Calculated properties

crystal & symmetry & case & functional & polycrystalline transverse sound velocity [km s⁻¹] & elastic Debye temperature θ$_{D}$ [K] \\
\hline
B2 N1 P1 & P3m1 & - & GFN1-xTB (tight binding) & 7.519 & 1187 \\
Be3 Hg1 Te4 & P$\bar{4}$3m & - & PET-OMAD-S (machine-learned potential) & 2.068 & 235.1 \\
Al1 H1 Si1 Sr1 & P3m1 & (0001) biaxial strain, ε = -1.5% & DFT-PBEsol & 3.683 & 462.0 \\
Ru2 Sc1 Ti1 & P4/mmm & - & PET-OMAD-S (machine-learned potential) & 2.960 & 401.2 \\